Simulation summary

ωB97M(2)//PBE0-D3(BJ) run on the gas-phase reaction ScCp3 + HF → ScCp2F + CpH (remark: not checked against measurements) finished: reaction enthalpy at 298 K = -93.6 kJ/mol
ωB97M-V//PBE0-D3(BJ) run on gas-phase reaction GaMe2(nPr) → GaHMe2 + propene (remark: not checked against measurements) finished: reaction enthalpy at 298 K = 101.5 kJ/mol, Gibbs energy of reaction at 298 K and 1 bar = 55 kJ/mol, Gibbs energy of reaction at 500 K and 1 bar = 22 kJ/mol, Gibbs energy of reaction at 700 K and 1 bar = -11 kJ/mol
ωB97M-V//ωB97X-D3(BJ) run on gas-phase reaction Hf(MeCp)2(CH3)2 + B(OH)(OSiH3)2 → Hf(OB(OSiH3)2)(MeCp)2(CH3) + CH4, second reactant: a molecular model of boron's hydroxyl; surface modeled: silica (remark: not checked against measurements) finished: reaction enthalpy at 298 K = -195.7 kJ/mol, Gibbs energy of reaction at 100 °C and 1 bar = -176.5 kJ/mol, Gibbs energy of reaction at 200 °C and 1 bar = -170.1 kJ/mol, Gibbs energy of reaction at 300 °C and 1 bar = -163.4 kJ/mol, Gibbs energy of reaction at 400 °C and 1 bar = -156.3 kJ/mol
CCSD(T)//PBE0-D3(BJ) run on gas-phase reaction RhH(PF3)4 → RhH(PF3)3 + PF3 (remark: not checked against measurements) finished: reaction enthalpy at 298 K = 130.8 kJ/mol
r2SCAN-D4//ωB97X-D3(BJ) run on ligand-exchange pathway from MoO2I2 + SiH(CH3)3 to MoH(O)2I + SiI(CH3)3 in the gas phase (remark: not checked against measurements) finished: reaction enthalpy at 298 K = 43.0 kJ/mol
PBE0-D3(BJ)//ωB97X-D3(BJ) run on ligand-exchange pathway from RuCl2(CO)3 + BH3 to RuHCl(CO)3 + BH2Cl in the gas phase (remark: not checked against measurements) finished: reaction enthalpy at 298 K = -85.7 kJ/mol
r2SCAN-D4//PBE0-D3(BJ) run on gas-phase reaction Al(N(CH3)2)2I → Al(N(CH3)2)I + N(CH3)2 (remark: not checked against measurements) finished: reaction enthalpy at 298 K = 339.2 kJ/mol
PW6B95-D3(BJ)//ωB97X-D3(BJ) run on homogeneous gas-phase ligand metathesis RhCl(PF3)2 + SiH3N(CH3)2 → Rh(N(CH3)2)(PF3)2 + SiH3Cl (remark: not checked against measurements) finished: reaction enthalpy at 298 K = 24.6 kJ/mol
ωB97M(2)//PBE0-D3(BJ) run on gas-phase reaction RuCpEt(CO)2 → RuCpH(CO)2 + C2H4 (remark: not checked against measurements) finished: reaction enthalpy at 298 K = 68.0 kJ/mol
r2SCAN-D4//ωB97X-D3(BJ) run on gas-phase reaction ZrCl4 + H2O2 → Zr(OOH)Cl3 + HCl (remark: the same calculation in ωB97M-V missed its lab check on transition metals' reaction enthalpies) finished: reaction enthalpy at 298 K = -5.3 kJ/mol
PBE0-D3(BJ) run on gas-phase reaction MoO2Br → MoO2 + Br (remark: not checked against measurements) finished: reaction enthalpy at 298 K = 379.7 kJ/mol, reaction entropy at 298 K and 1 bar = 119 J/(mol K)
r2SCAN-D4//ωB97X-D3(BJ) run on the gas-phase reaction Hf(CH3O)3Cp + Si(NH2)4 → Hf(NHSi(NH2)3)(CH3O)2Cp + CH3OH, second reactant: a molecular model of an amino group; surface modeled: silicon nitride (remark: not checked against measurements; the new group bends back onto the metal, which a surface may not allow) finished: reaction enthalpy at 298 K = 35.2 kJ/mol
r2SCAN-D4//ωB97X-D3(BJ) run on gas-phase ligand exchange SiH2Cl2 + Al(N(CH3)2)3 → SiHCl2N(CH3)2 + AlH(N(CH3)2)2 (remark: not checked against measurements) finished: reaction enthalpy at 298 K = 1.2 kJ/mol
ωB97M(2)//PBE0-D3(BJ) run on gas-phase reaction MoI3 + SiH4 → MoHI2 + SiH3I (remark: not checked against measurements) finished: reaction enthalpy at 298 K = 101.5 kJ/mol
ωB97M-V//PBE0-D3(BJ) run on gas-phase reaction SiF3(O2CH) → SiHF3 + CO2 (remark: not checked against measurements) finished: reaction enthalpy at 298 K = 65.9 kJ/mol, Gibbs energy of reaction at 298 K and 1 bar = 25 kJ/mol, Gibbs energy of reaction at 500 K and 1 bar = -3 kJ/mol, Gibbs energy of reaction at 700 K and 1 bar = -32 kJ/mol
ωB97M-V//PBE0-D3(BJ) run on gas-phase reaction Al(CH3CH(CH2)CH3)2(CH3) → Al(CH3CH(CH2)CH3)2 + CH3 (remark: not checked against measurements) finished: reaction enthalpy at 298 K = 358.1 kJ/mol
CCSD(T)//PBE0-D3(BJ) run on gas-phase reaction Sn(iPr)(NMe2)3 + NH3 → Sn(NH2)(NMe2)3 + C3H8 (remark: not checked against measurements) finished: reaction enthalpy at 298 K = -20.3 kJ/mol
ωB97M-V//PBE0-D3(BJ) run on the gas-phase reaction VF4 + H2O → VF3(OH) + HF (remark: not checked against measurements) finished: reaction enthalpy at 298 K = 22.7 kJ/mol, Gibbs energy of reaction at 298 K and 1 bar = 22 kJ/mol, Gibbs energy of reaction at 500 K and 1 bar = 21 kJ/mol, Gibbs energy of reaction at 700 K and 1 bar = 19 kJ/mol
r2SCAN-D4//PBE0-D3(BJ) run on the gas-phase reaction Y(iPr-fmd)3 + H2O → Y(OH)(iPr-fmd)2 + HiPr-fmd, iPr-fmd: N,N'-diisopropylformamidinato (remark: not checked against measurements) finished: reaction enthalpy at 298 K = 35.8 kJ/mol
rev-vdW-DF2//PBE0-D3(BJ) run on gas-phase reaction Co(iPr-amd)2 → Co(iPr-amd)(CH3) + CH3CH(CH3)NC(CH3)NCHCH3, iPr-amd: N,N'-diisopropylacetamidinate (remark: not checked against measurements) finished: reaction enthalpy at 298 K = 227.1 kJ/mol
CCSD(T)//PBE0-D3(BJ) run on the gas-phase reaction SiCl3OH → SiCl2O + HCl (remark: not checked against measurements) finished: reaction enthalpy at 298 K = 278.7 kJ/mol
CCSD(T)//PBE0-D3(BJ) run on the gas-phase reaction B(OMe)3 + H2O → B(OH)(OMe)2 + MeOH (remark: not checked against measurements) finished: reaction enthalpy at 298 K = 7.3 kJ/mol
PBE0-D3(BJ) run on gas-phase reaction TiCl3(OEt) → TiHCl3 + MeCHO (remark: not checked against measurements) finished: reaction enthalpy at 298 K = 261.2 kJ/mol, reaction entropy at 298 K and 1 bar = 163 J/(mol K)
PW6B95-D3(BJ)//ωB97X-D3(BJ) run on gas-phase insertion pathway from AlF3 + SiH2 to Al(SiH2F)F2 finished: reaction enthalpy at 298 K = -183.9 kJ/mol